DFT results

InAs (indium arsenide) [No. 216] (pure shear stress on the (001) plane in the [110] direction) was studied in GGA-PBEsol (remark: the same calculation in r2SCAN missed its lab check), where its ideal shear strength (first peak of the true stress) equals 6.89 GPa.
NbSi2 (niobium disilicide) [No. 180] (C40-type, sheared along [0001] on the (11-20) plane, remaining stresses relaxed to zero) was studied in GGA-PBEsol (remark: the same calculation in r2SCAN missed its lab check; in r2SCAN an instability sets in before the peak), where its ideal shear strength (first peak of the true stress) equals 22.4 GPa.
Within RPBE, TaAl3 (tantalum trialuminide) [No. 139] (D0₂₂, ideal shear in the (001)[110] system, relaxed (other stresses zero)) (remark: the same calculation in r2SCAN missed its lab check; in r2SCAN an instability sets in before the peak) is found to have an ideal shear strength (first peak of the true stress) of 14.8 GPa.
Within r2SCAN meta-GGA, LiF [Fm-3m] (in shear on (110) along [1-10], other stresses relaxed) (remark: this method missed its lab check; in r2SCAN an instability sets in before the peak) is found to have an ideal shear strength (first peak of the true stress) of 7.17 GPa and a ratio of the ideal strength to the shear modulus of 0.152.
ZrO2 [P21/c] (baddeleyite structure, axes a < b < c, β = 99°, in shear on (110) along [00-1], other stresses relaxed) was studied in RPBE (remark: the same calculation in r2SCAN missed its lab check), where its ideal shear strength (first peak of the true stress) equals 3.51 GPa.
CuAl2 [I4/mcm] (C16 structure, in shear on (011) along [11-1], other stresses relaxed) was studied in GGA-PBEsol (remark: the same calculation in r2SCAN missed its lab check), where its ideal shear strength (first peak of the true stress) equals 8.47 GPa.
Within r2SCAN meta-GGA, InSb (indium antimonide) [No. 216] (pure shear stress on the (111) plane in the [-1-12] direction) (remark: this method missed its lab check) is found to have an ideal shear strength (first peak of the true stress) of 4.81 GPa and a ratio of the ideal strength to the shear modulus of 0.269.
MgAl2O4 [Fd-3m] (spinel structure, in shear on (111) along [1-10], other stresses relaxed) was studied in HSE06 on r2SCAN geometries (remark: the same calculation in r2SCAN missed its lab check; in r2SCAN an instability sets in before the peak), where its ideal shear strength (estimated at r2SCAN's peak strain) equals 18.3 GPa.
Within RPBE, HfC (hafnium carbide) [No. 225] (pure shear stress on the (001) plane in the [110] direction) (remark: the same calculation in r2SCAN missed its lab check) is found to have an ideal shear strength (first peak of the true stress) of 28.9 GPa.
Ru (ruthenium) [No. 194] (pure shear stress on the (11-22) plane in the [-1-123] direction) was studied in RPBE (remark: the same calculation in r2SCAN missed its lab check; in r2SCAN an instability sets in before the peak), where its ideal shear strength (first peak of the true stress) equals 22.1 GPa.
GaN (gallium nitride) [No. 216] (pure shear stress on the (111) plane in the [11-2] direction) was studied in HSE06 on r2SCAN geometries (remark: the same calculation in r2SCAN missed its lab check; another distortion may set in much earlier), where its ideal shear strength (estimated at r2SCAN's peak strain) equals 17.9 GPa.
BeSe (beryllium selenide) [No. 216] (pure shear stress on the (111) plane in the [-1-12] direction) was studied in r2SCAN meta-GGA (remark: this method missed its lab check), where its ideal shear strength (first peak of the true stress) equals 14.3 GPa and its ratio of the ideal strength to the shear modulus equals 0.301.